| crystal | space group | case | functional | remark | result |
|---|---|---|---|---|---|
| wurtzite AlN with B on 4.17% of the cation sites | - | (0001) film at -3% biaxial strain, one quasi-random Al46B2N48 cell, lowest unconstrained path found for polarization reversal in 48 formula units | DFT (LDA) | not checked against measurements | switching barrier 100.3 meV per formula unit |
| bare Mo(110) | - | surface Mo atom (bonded to 10 Mo, and to C and Co of the adsorbate; 0.1 Å above the adsorbate-free surface's top heavy atom; one of 2 alike) beside intact adsorbed CoCp(CO)2, coverage 0.89 per nm² | r²SCAN ΔSCF on r²SCAN+rVV10 geometries | its lab check passed, but had no case like this | core-level Mo 3d5/2 binding energy (from the Fermi level, calibrated to one measured line) 227.88 eV; core-level Mo 3d5/2 binding-energy shift (relative to the substrate's own line) -0.02 eV; initial-state part of the Mo 3d5/2 shift (relative to the substrate's own line) 0.11 eV; final-state (screening) part of the Mo 3d5/2 shift (relative to the substrate's own line) -0.13 eV |
| am-InGaZnO4 | - | O atom (bonded to 3 In; 2.87 Å from the defect) at interstitial H (charge -1; as H on metal; nearest metals Zn at 1.6 Å, In at 2.0 Å, Zn at 2.5 Å, Zn at 2.5 Å and Ga at 3.0 Å) | DFT-r2SCAN | such values missed their lab check; a learned potential made the glass; usually not the lowest form at this charge | quadrupole coupling C_Q of ¹⁷O 3.42 MHz; field-gradient asymmetry η 0.23 |
| S segregant at the coincidence interface between Mo(110) and β-Si3N4(0001) | - | solute at an Mo site, 1.0 Å from the interface plane, 1.05 nm² of interface per solute atom, matching 15:2 surface unit cells, rotated 19.5°, Si3N4 at 3.6% and 1.5% strain | DFT-r2SCAN | not checked against measurements; an idealized interface, with no sites tried inside the Si3N4 | segregation energy from a substitutional site in bulk Mo (negative if bound) -1.40 eV |
| amorphous SiO2 with 4.1 OH per nm² | - | reaction O-H* + (O)2WCl3* → (O)3WCl2* + HCl (later ligand exchange; following O-H* + WCl5 → O-WCl4* + HCl and then O-H* + O-WCl4* → (O)2WCl3* + HCl; the grafted W is bonded to two O of the surface), 1.45 nm² cell | HSE06-D3(BJ)//r²SCAN+rVV10 | r2SCAN+rVV10 missed its lab check on barriers; may be largely strain; one patch of a glass that a learned potential made | activation barrier 1.32 eV; reverse barrier (from the adsorbed products) 0.49 eV |
| (001) surface of CuCl2 | - | reaction Cu(CH3CN)* + 2 Cl* → Cu vacancy + CuCl2(CH3CN)(g) at a top Cu atom (originally bonded to 4 Cl), surface unit cell of 1.67 nm² | RPBE//r²SCAN+rVV10 | not checked against measurements; a lower magnetic state may exist; a state may be metastable; another spin state is close in energy; includes a change of distant moments; its electronic state is in doubt | desorption energy of the etch product 0.43 eV |
| uncovered (111) face of CoSi2 with a terminal silicon–cobalt–silicon trilayer | - | O atom (bonded to 2 H, and to Si of the surface) of intact adsorbed H2O, adsorbate coverage of 0.91 per nm² | r²SCAN ΔSCF on r²SCAN+rVV10 geometries | its lab check passed, but had no case like this | core-level O 1s binding energy (from the Fermi level, calibrated to one measured line) 534.11 eV |
| beta-Si3N4 | P63/m | Fe interstitial (Fe_i), M_tot = 3 μ_B at q = -1, M_tot = 2 μ_B at q = -2, metastable state at q = -1 | HISS | a lower electronic state was found; such values missed their lab check | vertical emission energy if radiative (electron capture at charge -1) 0.23 eV; vertical photoionization energy (electron release from charge -2) 2.88 eV; vertical emission energy if radiative (hole capture at charge -2) 3.74 eV; vertical photoionization energy (hole release from charge -1) 6.40 eV |
| amorphous In-Ga oxide (In:Ga = 3:1) | - | O atom (bonded to 2 In and 1 Ga; to 3 In and 1 Ga without the defect; 1.84 Å from the defect) at interstitial H (charge +1; as a hydroxyl; nearest metals In at 2.4 Å, Ga at 2.7 Å, In at 2.7 Å, In at 2.8 Å and In at 2.9 Å) | HSE06 on r²SCAN geometries | such values missed their lab check; a learned potential made the glass | quadrupole coupling C_Q of ¹⁷O -3.86 MHz |
| cubic Y2O3 | Ia-3 | Ag on Y's site, on the 8a site with 6 O neighbours at a mean 2.28 Å | DD-RSH-CAM | less sure for a partly filled d or f shell; a charge may not be stable; the carriers may be the host's own; the host's gap may be too wide | transition level above valence band (-2/-4) 6.87 eV; transition level below conduction band (-2/-4) 0.22 eV |
| Mo1 Si2 | I4/mmm | Pd substituting for Mo at the (110) stacking fault, fault vector 1/4[1-11] | DFT-r2SCAN | - | Bader charge of Pd (on the site nearest the fault plane) -0.64 e; distance from Pd to its nearest atom (on the site nearest the fault plane) 2.532 Å; Bader charge of Pd (far from the fault) -0.63 e; distance from Pd to its nearest atom (far from the fault) 2.623 Å; relaxation volume (far from the fault) 2.2 Å³ |
| bare Cu(111) | - | reaction Ru(EtCp)2 → C14H17Ru* + H* (by C-H scission; Ru(EtCp)2 = bis(ethylcyclopentadienyl)ruthenium) at a full inhibitor layer of CF3COOH (bound by CF3COOH → C2O2F3* + ½ H2; 6.1 per nm²), less one molecule per cell,, 1.48 nm² cell, gas at 10 Pa | transition-state theory on optB88-vdW//r²SCAN+rVV10 | not checked against measurements; assumes that the H is carried off; the adsorbed precursor is ionized, so this holds only at about one per cell; with estimated vibrations | log10 of the net rate per site in s⁻¹, ignoring competing reactions (150 °C) -3.8; log10 of the net rate per site in s⁻¹, ignoring competing reactions (250 °C) -2.2; log10 of the net rate per site in s⁻¹, ignoring competing reactions (350 °C) -1.9 |
| the reaction CH3C* + O* → CH2C* + OH* on Ru(10-11) | - | - | r²SCAN+rVV10//rev-vdW-DF2 | not checked against measurements | reaction energy (each species adsorbed separately) 0.58 eV |
| a-HfO2 (6.7 OH/nm²) | - | reaction Hf(NMe2)4 → HfC8H24N4(H)* (in which the surface's O-H bond parts, with what it took from the surface in brackets; Hf(NMe2)4 = tetrakis(dimethylamido)hafnium) at a full inhibitor layer of 1,3-dimethylimidazol-2-ylidene (bound by IMe + H* → C5H9N2*; 0.8 per nm²), 1.19 nm² supercell, gas pressure 10 Pa | transition-state theory on ωB97M-V//r²SCAN+rVV10 | not checked against measurements; crowded by its periodic images; one patch of a glass that a learned potential made; with estimated vibrations | log10 of the rate constant of the reaction from the adsorbed state in s⁻¹ (250 °C) 5.5 |
| SnF4(001) | - | reaction Sn* + 4 F* + HNMe2(g) → Sn vacancy + SnF3(NMe2)(g) + HF(g) at a top Sn atom (originally bonded to 6 F), 1.65 nm² cell | r²SCAN+rVV10 | this method missed its lab check on which materials etch | overall reaction energy per atom removed 4.89 eV |
| face-centred cubic Ir(111) / F / face-centred cubic Ir(111) stack with F at 12.1 × 10¹⁴ cm⁻² | - | listed from the bottom up, close-packed rows parallel, the two leads twinned | DFT-r2SCAN | this method missed its lab check; an idealized interface | work of separation (at the weakest cut) 1.54 J/m² |